{"formula": "bixbyite indium(III) oxide", "sg": "Ia-3", "case": "complex formed by a molybdenum-for-indium substitution and a nitrogen-for-oxygen substitution, charge state +2, C1 symmetry", "xc": "RPBE at r2SCAN's lattice", "N–Mo bond length at the defect [angstrom]": 1.764}
{"formula": "amorphous In-Ga-Zn oxide (In:Ga:Zn = 3:2:1)", "case": "In atom (bonded to 5 O; 2.56 Å from the defect) at an O vacancy (charge 0; the missing O was bonded to 2 In, 1 Ga and 1 Zn; nearest metals Ga at 1.5 Å, In at 2.1 Å, In at 2.6 Å, Zn at 2.9 Å and Zn at 3.0 Å)", "xc": "r2SCAN meta-GGA", "remark": "such values missed their lab check, which had only other elements; a learned potential made the glass; the sign means little, as η is near 1", "nuclear quadrupole interaction constant C_Q(¹¹⁵In) [MHz]": -327, "quadrupole asymmetry parameter η": 0.91}
{"formula": "amorphous InGaZnO4 with 6.9 OH per nm²", "case": "band of the O-H stretch of hydrogen-bonded OH bonded to Ga and In (the lower in wavenumber of 2 such; one mode per cell) at the reacting site before the step O-H* + O-SiH2(NEt2)* → (O)2SiH2* + HNEt2 (earlier: SiH2(NEt2)2 binds at O-H and loses NEt2 as HNEt2), 1.2 nm² cell", "xc": "r2SCAN+rVV10", "remark": "one small patch, and a learned potential made the glass", "mean bond length ⟨r⟩ of the stretching bonds [angstrom]": 0.989, "interatomic force constant along the bond axis, from the Cartesian Hessian [eV/Å²]": 37.3, "d_HB(H···N) [angstrom]": 1.96}
{"formula": "α-quartz SiO2(10-10) with 7.6 vicinal silanols per nm², after replacing 2.3 OH per nm² by Cl", "case": "1.31 nm² cell", "xc": "r2SCAN+rVV10", "remark": "from a provisional projection", "mean ICOHP per Cl-Si bond, added Cl with 1 Si neighbors [eV]": -7.78, "ICOBI-derived mean bond order of Cl–Si bonds formed by added Cl having 1 Si in the first coordination shell": 0.85}
{"formula": "Hf(NH3)Br2* dissociation into HfBr2* and NH3* on the Hf/N-terminated HfN(100) surface", "xc": "optB88-vdW//rev-vdW-DF2", "remark": "this method puts whole depositions too far uphill", "ΔE_rxn (species adsorbed separately) [eV]": -0.09}
{"formula": "(110)-oriented silicon in which every top surface atom carries one F atom", "case": "etch step (*Si)(*SiF)SiF2 + F2(g) → (*Si)SiF3 + *SiF2 (F2 breaking the Si-Si chain bond; once the site has reacted with 1 F2), 1.25 nm² surface cell", "xc": "HSE06-D3(BJ)//r2SCAN+rVV10", "remark": "r2SCAN+rVV10 missed its lab check on barriers; a lower path may exist; for an etchant aimed at that atom, though a free one may go elsewhere", "activation energy from the adsorbed state [eV]": 0.20, "E_TS (relative to separated reactants) [eV]": 0.14, "overall barrier height (largest energy of any state relative to any preceding state) [eV]": 0.20}
{"formula": "the reaction CH3OH* → CH3* + OH* on Ru(0001) precovered with 1.3 PhEt per nm²", "case": "1.59 nm² cell, PhEt: ethylbenzene", "xc": "RPBE//rev-vdW-DF2", "remark": "not checked against measurements", "ΔE_rxn (species adsorbed separately) [eV]": -0.47}
{"formula": "zinc-blende CdTe", "sg": "F-43m", "case": "P on Te's site", "xc": "HSE06 hybrid DFT", "remark": "spin-orbit coupling matters here, and is left out; may be too deep; not checked against measurements", "acceptor ionization energy (-1/0) [eV]": 0.18, "acceptor level (-1/0) below E_c [eV]": 1.40, "lab value": "CdTe (F-43m): defect level above the valence band 68.2 meV (for P, acceptor, Te site, photoluminescence), defect level above the valence band 0.32 eV (for P, deep hole trap P1 specific to P doping, not the shallow acceptor; emission activation energy, p-type, DLTS)"}
{"formula": "SiO2 on (110)-oriented Si", "case": "O atom (bonded to 2 Si at 1.60 to 1.68 Å with an angle of 124°; 3.2 Å from the defect's centre; 4.3 Å into the amorphous SiO2 from the interface) at a Si dangling bond (backed by two O and one Si) with added O (charge -1; 1.8 Å into the amorphous SiO2 from the interface) in a stack", "xc": "HSE06 ΔSCF", "remark": "atoms' shifts narrowly missed their lab check; one small model of the interface", "O 1s core-level shift relative to the same atom in the defect-free structure [eV]": -1.53}
{"formula": "parallel bilayer of CdI2-type ZnCl2 on PtS2 in AbC CaB stacking", "case": "anion positions in capital letters, lowest plane first, strained to remove the lattice mismatch", "xc": "DFT-LDA", "remark": "not checked against measurements", "interlayer sliding energy measured from the AbC AbC registry [meV per unit cell]": 48.43, "interlayer distance between facing atomic planes [angstrom]": 3.603, "potential step (top vacuum minus bottom vacuum) [mV]": 75.0}
{"formula": "O-deficient antipolar orthorhombic (Pbca) ZrO2 with 1.56% of the O sites vacant, uncompensated", "case": "pseudomorphic to the polar phase's (001) plane biaxially strained by -2%, adopting its own minimum-energy orientation, Zr32O63 cell", "xc": "DFT (PBEsol)", "remark": "not checked against measurements", "energy difference from the polar Pca2_1 film, E − E_film(Pca2_1) [meV per formula unit]": -39.4}
{"formula": "gaseous SnMe3(dmae)", "case": "name: (2-dimethylaminoethoxo)trimethyltin", "xc": "G0W0@ωB97X-D3(BJ)//ωB97X-D3(BJ)", "remark": "not checked against measurements", "binding energy of occupied level 20, counted from the highest, with levels of like energy grouped [eV]": 22.2, "binding energy of occupied level 21, counted from the highest, with levels of like energy grouped [eV]": 23.1, "binding energy of occupied level 22, counted from the highest, with levels of like energy grouped [eV]": 23.6, "binding energy of occupied level 23, counted from the highest, with levels of like energy grouped [eV]": 28.6, "binding energy of occupied level 24, counted from the highest, with levels of like energy grouped [eV]": 29.6}
{"formula": "a Ge dangling bond (backed by three Ge) near the interface of GeO2 on Ge(001)", "case": "1.5 Å into the Ge from interface 2, total charge 0, reaction: Ge-H + H′2 → Ge-H′ + HH′", "xc": "r2SCAN+rVV10", "remark": "one path at one site in one model; not checked against measurements", "E_rel of the initial state (ref. charge-neutral passivated site alone and free H2) [eV]": 0.12, "transition-state energy relative to the isolated neutral passivated site and gas-phase H2 [eV]": 1.96, "FS energy vs. lone neutral passivated center and H2(g) [eV]": 0.13}
{"formula": "(0001) surface of β-Si3N4 terminated by NH2 (6.0 nm⁻²) and NH (6.0 nm⁻²)", "case": "etch step (*N)2(*NH)SiF + HF(g) + H2O(g) → (*N)2SiF2···*NH2 + H2O(g) (HF adding across the Si-N back bond (to *NH), with H2O as the proton's relay; biaxially strained by -4%), 1.38 nm² surface cell", "xc": "RPBE//r2SCAN+rVV10", "remark": "not checked against measurements", "E(slab with both reactants co-adsorbed) − E(slab) − ΣE(isolated molecules) [eV]": -0.62}
{"formula": "amorphous phase of In-Ga-Zn-O with 1:4:1 cation stoichiometry", "case": "Ga atom (bonded to 4 O; to 5 O without the defect; 2.47 Å from the defect) at an O vacancy holding one H (charge +1; as H on metal; the missing O was bonded to 1 In and 3 Ga; nearest metals Ga at 1.9 Å, Ga at 2.1 Å, Ga at 2.5 Å, In at 2.5 Å and Ga at 3.2 Å)", "xc": "r2SCAN meta-GGA", "remark": "such values missed their lab check; a learned potential made the glass", "nuclear quadrupole coupling constant C_Q of ⁷¹Ga [MHz]": 17.1, "quadrupole asymmetry parameter η": 0.69}
{"formula": "amorphous ternary oxide containing gallium and zinc in a mole ratio of 5 to 1", "case": "Ga atom (bonded to 4 O; 2.39 Å from the defect) at an O vacancy holding two H (charge +2; as one H on metal and a hydroxyl; the missing O was bonded to 2 Ga and 1 Zn; nearest metals Ga at 1.8 Å, Ga at 2.1 Å, Zn at 2.5 Å, Ga at 2.9 Å and Ga at 3.1 Å)", "xc": "r2SCAN meta-GGA", "remark": "such values missed their lab check; a learned potential made the glass", "nuclear quadrupole coupling constant C_Q of ⁷¹Ga [MHz]": 15.6, "quadrupole asymmetry parameter η": 0.87}
{"formula": "h-boron nitride", "sg": "P63/mmc", "case": "complex formed by a carbon-for-boron substitution and a missing boron atom, at the measured lattice, charge 0, spin 1, about Cs symmetry, nucleus: C with 3 N at 1.30 to 1.40 Å, part of the defect, 3.97 Å from the atom with the most spin", "xc": "HSE06 hybrid DFT", "remark": "not fully relaxed", "isotropic ¹³C hyperfine coupling constant [MHz]": -0.86, "axial component b of the carbon-13 hyperfine tensor (A∥ = a + 2b) [MHz]": 1.29, "Voronoi atomic spin population ρ [electrons]": -0.006, "spin-up minus spin-down s occupation in the atom's PAW sphere [electrons]": -0.001, "p-projected spin magnetization within the atom's PAW sphere [electrons]": -0.008}
{"formula": "amorphous ternary oxide containing gallium and zinc in a mole ratio of 2 to 1", "case": "O atom (bonded to 2 Ga and 1 Zn at 1.86 to 2.09 Å), quenched structure 8, no defects", "xc": "LAK on r2SCAN geometries", "remark": "such values missed their lab check; a learned potential made the glass", "oxygen-17 quadrupolar coupling C_Q [MHz]": 5.19}
{"formula": "thermal ALD of Pt on Pt(111) using sequential pulses of Pt(acac)2, HI and H2", "case": "doses: 10 Pa for 2 s then 100 Pa for 10 s then 100 Pa for 10 s, with 5 s purges, acac: acetylacetonate", "xc": "a mean-field microkinetic model on r2SCAN+rVV10//rev-vdW-DF2 (worse than guessing on published processes)", "remark": "this model missed its lab check; the model has no sink for the precursor's carbon, so any that stays limits growth; the window has gaps", "T_min of the ALD window (scan range 50–400 °C) [°C]": 100}
{"formula": "TiCpCl3 adsorbed on Al-terminated γ-TiAl(110) precovered with 3.7 CH3CH(CH2)CH3 per nm²", "case": "surface cell area 1.37 nm²", "xc": "rev-vdW-DF2", "remark": "this method missed its lab check on clean surfaces; the surface itself rearranges; may include a further rebuilding of the surface; it binds differently on the clean surface", "coverage-induced change in adsorption energy from the clean surface (positive if weaker) [eV]": 0.41}
{"formula": "extra hydrogen atom in an interstitial position near the boundary between Al2O3 (amorphous) and In2O3(001) (bixbyite)", "case": "0.9 Å into the bixbyite In2O3 from interface 1, bonded to 1 O at charge +1, bonded to 1 Al + 1 In at charge -1", "xc": "r2SCAN meta-GGA", "remark": "one site in one model; shallow levels aren't counted; includes a wider rearrangement of the stack; its depth differs with its charge", "lowest-energy charge state throughout the gap of In2O3 (bixbyite) [e]": 1}
{"formula": "bare InP(110)", "case": "O atom (in O3Ru; bonded to Ru, and to In of the surface) of reacted RuO4 (split into O3Ru (on In and P) and O (on In and P)), coverage 0.68 per nm²", "xc": "HSE06 ΔSCF on r2SCAN+rVV10 geometries", "remark": "its lab check passed, but had no case like this; other products may be lower; less sure, as electrons probably drifted into a level that the hole pulls down", "O 1s binding energy (referenced to the vacuum level of the adsorbate-free surface, calibrated to one measured line) [eV]": 534.84}
{"formula": "monoclinic HfO2(001) hydroxylated to 7.6 bridged OH groups/nm²", "case": "surface O atom (bonded to 2 Hf, and to Zn of the adsorbate; 0.7 Å below the adsorbate-free surface's top heavy atom; one of 2 alike) beside the adsorbed product of the step O-H* + ZnEt2 → O-ZnEt* + C2H6, θ = 0.95 nm⁻²", "xc": "r2SCAN on r2SCAN+rVV10 geometries", "remark": "the product may have lower forms", "ground-state Bader charge of O [e]": -1.31, "Bader charge on core-ionised O, counting the hole's positive charge [e]": -0.80, "range of initial-state O 1s core-level shifts among like atoms (max − min) [eV]": 0.19}
{"formula": "clean ZrN(100) surface", "case": "ordered monolayer of the amine C12H27N (R-NH2 → RNH2*, R = dodecyl), 3.82 molecules per square nanometre, with 2 in the computational cell", "xc": "rev-vdW-DF2", "remark": "not checked against measurements", "ΔE_rxn per molecule (vs uncoated surface + gas, negative if favourable) [eV]": -1.90, "monolayer formation energy per unit area from the uncoated surface and the gas (negative if favourable) [eV/nm²]": -7.2, "surface work function prior to functionalisation [eV]": 2.73}
{"formula": "bare Mo(110) slab", "case": "surface Mo atom (bonded to 10 Mo, and to N of the adsorbate; 0.1 Å above the adsorbate-free surface's top heavy atom) beside intact adsorbed SiH2(NMe2)2, θ = 0.89 nm⁻²", "xc": "r2SCAN+rVV10", "shortest Mo–Mo bond [angstrom]": 2.67, "max. Mo-Mo bond distance [angstrom]": 3.24, "length of the Mo-N bond to the adsorbed species [angstrom]": 2.33}
{"formula": "α-As2Te3", "sg": "C2/m", "case": "interstitial Si", "xc": "HSE06 hybrid DFT", "remark": "a lower state may be missing; the guest may have taken a host atom's site; spin-orbit coupling matters here, and is left out; a charge may not be stable; this method missed its lab check", "transition level (+2/+4) above E_v [eV]": 0.01, "transition level (+2/+4) below E_c [eV]": 0.72}
{"formula": "α-AlF3(11-20) slab", "case": "reaction Al* + 3 F* + C2H6(g) → Al vacancy + AlF2(C2H5)(g) + HF(g) at a top Al atom (originally bonded to 5 F), 1.39 nm² surface cell", "xc": "r2SCAN+rVV10", "remark": "this method missed its lab check on which materials etch", "energy change of the overall reaction per etched atom [eV]": 6.15}
{"formula": "GeO2 in the amorphous state", "case": "reaction Ge-O + NH3 → Ge-NH2 + H-O of one molecule with one Ge-O bond, at one typical 1.76 Å bond, attacked Ge bonded to O at 1.74, 1.75, 1.76 and 1.77 Å, leaving O bonded to 2 Ge at 126° to the bond", "xc": "PBE0-D3(BJ) on r2SCAN+rVV10 geometries", "remark": "barely checked against measurements; a learned potential made the glass; other bonds change too; probably about 0.2 eV too low, to judge by coupled cluster on molecules; the highest of 2 saddles; includes the molecule's move from another atom, where it may react more easily; the attacked bond doesn't fully break; a higher saddle may lie on the way", "activation energy relative to the molecule's lowest-energy state next to the bond [eV]": 1.84}
{"formula": "amorphous phase of In-Ga-Zn-O with 3:1:1 cation stoichiometry", "case": "O atom (bonded to 3 In and 1 Zn; 3.50 Å from the defect) at interstitial H (charge +1; as a hydroxyl; nearest metals In at 2.6 Å, In at 2.6 Å, In at 2.6 Å, Ga at 2.7 Å and In at 2.8 Å)", "xc": "r2SCAN meta-GGA", "remark": "such values missed their lab check; a learned potential made the glass; includes a lasting rearrangement of the glass", "oxygen-17 quadrupolar coupling C_Q [MHz]": 2.27, "quadrupole asymmetry parameter η": 0.82}
{"formula": "gas-phase ligand-exchange intermediate (reactants In(C2H5)2F + Zn(C2H5)2, products In(C2H5)3 + Zn(C2H5)F)", "case": "in the singlet state, with the new bonds and those yet to be cleaved", "xc": "PBE0-D3(BJ)//ωB97X-D3(BJ)", "remark": "not checked against measurements", "H(298 K) − ΣH(free reactants, 298 K) [kJ/mol]": -73.3}
{"formula": "a Si dangling bond (backed by three C) near the interface of Al2O3 on 4H-SiC(0001)", "case": "0.9 Å into the 4H-SiC from interface 1, the Si face, (0001), of 4H-SiC against Al2O3, total charge +1, reaction: Si-H → bare Si + H in a nearby bond", "xc": "HSE06 hybrid DFT", "remark": "one path at one site in one model; this method missed its lab check", "energy of the transition state relative to the neutral passivated site alone and a hole at the valence edge of 4H-SiC [eV]": 2.13}
{"formula": "lone Al adatom at a square-microfaceted A step on Mg(0001)", "xc": "transition-state theory on PBEsol with r2SCAN+rVV10's prefactor", "remark": "the same calculation in r2SCAN+rVV10 missed its lab check on barriers; the adatom is metastable, as it's lower once it enters or rearranges the surface", "hop frequency per pathway for crossing the descending step at 25 °C [s⁻¹]": 200000, "hop frequency per pathway for crossing the descending step at 100 °C [s⁻¹]": 5e+06, "hop frequency per pathway for crossing the descending step at 250 °C [s⁻¹]": 2e+08, "hop frequency per pathway for crossing the descending step at 400 °C [s⁻¹]": 1.5e+09}